double perovskite LiLa<sub>2</sub>NbO<sub>6</sub> by DFT-r2SCAN (remark: with a line 90% as strong at 159 cm⁻¹) -> phonon frequency ω of the strongest Raman-active mode with 120 < ω < 400 cm⁻¹ 129 1/cm